Pca2₁ HfO2 with 6.25% Y on cation sites, compensated by vacancies on 1.56% of O sites, stress-free, one quasi-random Hf30Y2O63 cell, uniform polarization reversal with oxygen crossing the cation planes, through Pbcm by PBEsol (remark: the same calculation in r2SCAN+rVV10 missed its lab check; real films switch at far lower fields) -> intrinsic Ec from the steepest slope of the path (forward) 19.0 MV/cm, Ec,int from the path's maximum slope, backward direction 18.4 MV/cm
one antimony atom incorporated on the cobalt sublattice of CoSi2 at 3.8 Å below the silicon-terminated (111) face by BEEF-vdW on rescaled rev-vdW-DF2 geometries (remark: the same calculation in rev-vdW-DF2 missed its lab check on pure metals; the thin clean slab is slightly more stable with its upper planes slid; metastable, as a structure with a displaced host atom lies lower) -> Sb_Co defect formation energy with chemical potentials from gas-phase SbH3 minus 3/2 H2 for Sb and the ferromagnetic elemental solid for Co 2.39 eV
tetragonal Pt2LaSi2 (space group P4/nmm), r2SCAN structure by LAK -> G/A (ballistic) across (001) 0.292 ×10¹⁵ S/m², G/A (ballistic) across (100) 0.686 ×10¹⁵ S/m², G/A (ballistic) across (110) 0.672 ×10¹⁵ S/m², G/A (ballistic) across (101) 0.641 ×10¹⁵ S/m², G/A (ballistic) across (111) 0.647 ×10¹⁵ S/m²
gas-phase reaction Fe(mmp)2 → Fe(mmp) + mmp, mmp: 1-methoxy-2-methyl-2-propoxo by ωB97M(2)//PBE0-D3(BJ) (remark: not checked against measurements) -> DH_298 (bond dissociation enthalpy) 453.1 kJ/mol
LaAlO3 crystallized in a perovskite lattice, (111) film at -2% biaxial strain, space group C2/m by PBEsol (remark: not checked against measurements) -> frequency of the lowest optical mode at Γ in the 20-atom cell without LO-TO splitting 42 cm⁻¹, frequency of the hardest optical Γ mode in the 20-atom cell with no LO-TO correction 786 cm⁻¹
ZrO2 in the tetragonal P42/nmc structure with Ga replacing 12.5% of the cations, charge-balanced by vacancies on 3.12% of the O sites, clamped to the polar phase's (001) plane at -2% biaxial strain, in its own lowest orientation, one quasi-random Zr28Ga4O62 cell by LDA (remark: not checked against measurements; the tetragonal cell is distorted, and is tetragonal only on average) -> calculated band-gap energy (counting any defect levels) 3.72 eV
cubic ZnRh (space group Pm-3m) by RPBE + Boltzmann transport with electron-phonon scattering (remark: the same calculation in r2SCAN missed its lab check on Hall coefficients for a constant mean free path) -> ordinary Hall effect (OHE) coefficient at 295 K (weak field, negative for electrons) 1.65 ×10⁻¹⁰ m³/C, phonon-limited μH(295 K) 29 cm² V⁻¹ s⁻¹
amorphous phase of In-Ga-Zn-O with 2:3:1 cation stoichiometry, O atom (bonded to 3 Ga; 3.01 Å from the defect) at an O vacancy (charge +2; the missing O was bonded to 1 In and 2 Ga; nearest metals In at 2.1 Å, Ga at 2.3 Å, Ga at 2.5 Å, Ga at 2.6 Å and Ga at 3.5 Å) by r2SCAN (remark: such values missed their lab check; a learned potential made the glass) -> ¹⁷O quadrupole coupling constant (C_Q) 4.88 MHz, asymmetry parameter η of the electric field gradient tensor 0.28
gaseous AlPhCl, name: chloro(phenyl)aluminium by binary-encounter-Bethe (BEB) theory on Hartree-Fock orbitals with an ωB97M-V threshold (remark: not checked against measurements) -> σ_ion (total, electron impact, 8 eV) 0.0795 Å², σ_ion (total, electron impact, 10 eV) 0.549 Å², σ_ion (total, electron impact, 12 eV) 1.53 Å², σ_ion (total, electron impact, 15 eV) 3.66 Å², σ_ion (total, electron impact, 20 eV) 7.74 Å², σ_ion (total, electron impact, 30 eV) 13.4 Å²
Si-I, titanium at an interstitial site, charge +1, spin 3/2, about Td symmetry, nucleus: Ti with 10 Si at 2.47 to 2.77 Å, part of the defect and with the most spin by HSE06 (remark: transition-metal guests' couplings missed their lab check; much of the isotropic part may be the PAW potential's error; the orbital term is left out, and may be large) -> isotropic HFCC of titanium-47 14.1 MHz
P solutes at the symmetric Σ11 (113)[1-10] tilt boundary in fcc Cu, substituting for Cu, 4.72 solute atoms per nm² by r2SCAN -> closest P-Cu approach 2.37 Å, Bader partial charge on the P solute -0.54 e, change in grain boundary normal expansion with respect to the clean boundary 0.00 Å
cubic Mo3Si (space group Pm-3n), fluorine at an interstitial site by r2SCAN (remark: not checked against measurements) -> E_f − E_f,min for F sites, Mo-rich limit bounded by zero native defect formation energy 1.60 eV, E_f − E_f,min for F sites, Si-rich limit bounded by zero native defect formation energy 1.70 eV, ΔEf relative to the most stable F site (midpoint chemical potentials) 1.21 eV
gas-phase reaction GaMe2(SMe) → GaMe2 + SMe by PBE0-D3(BJ) (remark: not checked against measurements) -> DH_298 (bond dissociation enthalpy) 341.2 kJ/mol, reaction entropy change at 298 K, 1 bar 161 J/(mol K)
amorphous gallium zinc oxide with an atomic Ga:Zn ratio of 5:1, O atom (bonded to 3 Ga; to 4 Ga without the defect; 2.27 Å from the defect) at an O vacancy holding one H (charge +1; as H on metal; the missing O was bonded to 3 Ga; nearest metals Ga at 2.0 Å, Ga at 2.4 Å, Ga at 2.5 Å, Ga at 3.1 Å and Zn at 3.5 Å) by r2SCAN (remark: such values missed their lab check; a learned potential made the glass) -> ¹⁷O quadrupole coupling constant (C_Q) 5.24 MHz, asymmetry parameter η of the electric field gradient tensor 0.14
alpha-SnO, arsenic at the oxygen position, in the growth that favours it most, with chemical potentials relative to the elements of -0.2 eV for As and -2.93 eV for O by r2SCAN+rVV10 with HSE06 band edges (remark: an unsure finite-size correction; not converged with the cell's size; not checked against measurements) -> formation energy at the VBM for charge state -1 2.76 eV, E_form (EF at midgap) 2.62 eV
amorphous In-Ga-Zn oxide (In:Ga:Zn = 10:1:1), O atom (bonded to 3 In and 1 Ga; 3.67 Å from the defect) at interstitial H (charge -1; as a hydroxyl; nearest metals Ga at 2.4 Å, In at 2.4 Å, Zn at 2.6 Å, In at 2.8 Å and In at 3.1 Å) by HSE06 on r2SCAN geometries (remark: such values missed their lab check; a learned potential made the glass; metals trap two of the electrons, and in HSE06 such forms are almost never as stable as charge +1; includes a lasting rearrangement of the glass) -> ¹⁷O quadrupole coupling constant (C_Q) -1.98 MHz
acid hydrolysis of the Si–O bond in Si(OH)3-OHf(OH)3 (hafnium silicate cluster model) with H3O⁺ in aqueous solution, 3 further explicit waters, etchant at 1 mol/L, associative path by PBE0-D3(BJ)/SMD//B3LYP-D4 (remark: this method missed its lab check; includes the metal's uptake of water; the metal may hold too few waters; forms with a further bridge, which can be much lower, were left out) -> Gibbs free energy of the reactant complex relative to the separated reactants at 25 °C -46.0 kJ/mol, G(TS1) − G(separated reactants) for Si–O formation at 25 °C 30.1 kJ/mol, ΔG(INT1, adduct) at 25 °C relative to separated reactants 20.5 kJ/mol, free energy of the hydrogen-transfer transition state TS2 with respect to the isolated reactants at 25 °C 18.5 kJ/mol, Gibbs free energy change from the separated reactants to the second intermediate, an adduct, at 25 °C 9.2 kJ/mol, G(TS3, Si-O breaking) − ΣG(isolated reactants) at 25 °C 24.4 kJ/mol
a 3-atom Sn cluster on bare GaN(10-10), lowest flat-lying form by r2SCAN+rVV10 -> minimum Sn-Sn interatomic distance in the cluster 2.95 Å, d_min to surface N 2.23 Å, Bader net charge on the supported cluster (positive = electron-deficient) 0.96 e, ms of the cluster (Hirshfeld, net) 0.0 μB, binding energy of the cluster to the surface, relative to the free cluster in the same frozen geometry (positive if bound) 5.64 eV
free-standing wurtzite (P6_3mc) AlN(10-10) slab with 5 cation layers, bare by LDA on r2SCAN+rVV10 geometries (remark: not checked against measurements) -> surface energy per unit area (mean of both faces) 2.48 J/m², ΔE vs. bulk WZ (P63mc) 477.2 meV per cation, absolute electrostatic potential energy difference between the vacuum regions on either side of the slab 0.00 eV
a-Al2O3/a-InGaZnO4 stack, Zn atom (bonded to 4 O at 1.94 to 2.06 Å; 2.3 Å from the defect's centre; 7.0 Å into the amorphous InGaZnO4 from the interface) at an O vacancy (charge 0; 6.4 Å into the amorphous InGaZnO4 from the interface) in a stack by PBEsol ΔSCF on HSE06 geometries (remark: atoms' shifts narrowly missed their lab check; one small model of the interface) -> Zn 2p binding energy shift relative to the average inside the defect-free amorphous InGaZnO4 0.07 eV, Zn 2p initial-state shift with respect to the average binding energy in the interior of the amorphous InGaZnO4 without the defect 0.26 eV, screening contribution to the Zn 2p binding-energy shift with respect to the average inside the a-InGaZnO4 without the defect -0.19 eV
TiN (100), bare, reaction MoOCl4 → MoOCl3* + Cl* at a full inhibitor layer of acetylacetone (enol) (bound by Hacac → C5H7O2* + ½ H2; 3.4 per nm²), 1.78 nm² cell by r2SCAN+rVV10 (remark: not checked against measurements; a product has no bond to the surface, and might desorb; its electronic state is in doubt) -> energy change of reaction from isolated reactants to adsorbed products -2.29 eV
O vacancy in the interfacial region between Al2O3 and the Ga-terminated GaAs(001) substrate, 5.8 Å into the amorphous Al2O3 from interface 1, the upper cation-terminated (001) face of GaAs against Al2O3, total charge +1, reaction: H in the O vacancy → the vacancy + H on a nearby anion by HISS (remark: one path at one site in one model; an end point may not be fully relaxed; not checked against measurements) -> ΔE‡ (forward) 2.46 eV, reverse barrier 0.43 eV, energy of the final state relative to the initial state 2.02 eV
4H-SiC, phosphorus-vacancy pair (P_Si–v_Si), 4H polytype, charge 0, spin 3/2, on the hexagonal site of Si and the quasi-cubic site of Si, about Cs symmetry, nucleus: P with 4 C at 1.75 to 1.84 Å, part of the defect, 4.91 Å from the atom with the most spin by HSE06 (remark: the isotropic part lacks core polarization) -> ³¹P A-tensor principal component of least magnitude -13.9 MHz, intermediate-magnitude principal value of the ³¹P hyperfine tensor -14.1 MHz, strongest principal phosphorus-31 hyperfine coupling -15.2 MHz
hydrogenated amorphous silicon carbide (a-SiC:H, 42 at.% H, Si40C44H60 cell), reaction Si-H + HF → Si-F + H2 of one molecule with one Si-H bond, at one 1.49 Å bond picked for a low transition state, with the attacked Si bonded to H at 1.49, C at 1.85, C at 1.93 and C at 1.97 Å, and the leaving H to 1 Si by PBE0-D3(BJ) on r2SCAN+rVV10 geometries (remark: the glass is a bond-switching model) -> calculated Γ-point band gap of the cell before the molecule is introduced 4.47 eV, calculated Γ-point band gap of the supercell in the pre-reaction complex 4.46 eV, calculated Γ-point band gap of the cell at the transition state 4.47 eV, calculated Γ-point band gap of the product supercell 4.48 eV
perovskite SrTiO3 with 2 La for Sr and 2 Al for Ti in 8 formula units, one quasi-random cell, stress-free, space group Amm2, pseudocubic axes a ≤ b ≤ c by r2SCAN+rVV10 (remark: not checked against measurements) -> a-axis length 3.862 Å, b 3.870 Å, lattice parameter c 3.870 Å, formula-unit volume 57.85 Å^3, avg. ∠M–X–M (X = anion linking MX₆ octahedra) 170.3 °, maximum deviation of the cell angles from 90° 0.1 °
freestanding Hf0.5Zr0.5O2 membrane with (111) faces and 2 cation layers, derived from the polar oIII polymorph (Pca2_1), polar axis c, Hf and Zr in alternate planes, in-plane lattice relaxed, with areas as cut, bare, faces named by its polarization as cut by HSE06 on r2SCAN+rVV10 geometries (remark: not checked against measurements) -> bulk energy difference ΔE, parent phase minus monoclinic (P21/c) phase 66.5 meV per cation
amorphous Si3N4 with 4.3 NH2 and 4.3 NH per nm², reaction N-H* + HfCp(NMe2)3 → N-Hf(C5H5)(NMe2)2* + HNMe2 (HfCp(NMe2)3 = (cyclopentadienyl)tris(dimethylamido)hafnium) at a full inhibitor layer of CF3COOH (bound by CF3COOH + NH2* → C2O2F3* + NH3; 3.4 per nm²), 1.16 nm² cell by ωB97M-V//r2SCAN+rVV10 (remark: not checked against measurements; from a constrained structure, not a true saddle; its edge-sharing tetrahedra may be unusually reactive; one patch of a glass that a learned potential made; the slab has a lower form) -> ΔETS (vs. separated reactants) 1.51 eV, barrier height measured from the adsorbed state 2.41 eV, ΔETS = ETS(with inhibitor) − ETS(without inhibitor), best site on each surface 2.06 eV
ZnF2 (bulk) (space group P42/mnm), etch reaction ZnF2(s) + PMe3(g) → ZnF2(PMe3)(g) by r2SCAN+rVV10 -> overall reaction energy per removed atom 1.72 eV
gas-phase dissociation SiHEt2 → SiHEt + C2H5 by CCSD(T)//ωB97X-D3(BJ) (remark: not checked against measurements) -> 0 K bond dissociation energy 2.57 eV
Pca2₁ Hf0.5Zr0.5O2 with 6.25% Pb on cation sites, compensated by vacancies on 3.12% of O sites, stress-free, one quasi-random Hf15Zr15Pb2O62 cell by PBEsol (remark: not checked against measurements) -> mean high-frequency relative permittivity 5.47
the reaction AlCl3* → AlCl2* + Cl* on Al-terminated RuAl(100) by optB88-vdW//rev-vdW-DF2 (remark: this method puts whole depositions too far uphill) -> energy change of the surface reaction, each species adsorbed on its own 0.47 eV
amorphous In-Ga-Zn oxide (In:Ga:Zn = 1:1:4), O atom (neighbours Zn at 1.91 Å (which has 4 O), Zn at 1.99 Å (4 O), Zn at 2.06 Å (4 O), In at 2.17 Å (6 O)), defect-free, quenched sample 2 by r2SCAN ΔSCF (remark: not checked against measurements; a learned potential made the glass) -> O 1s core-level binding energy shift relative to the O average in the defect-free film 0.25 eV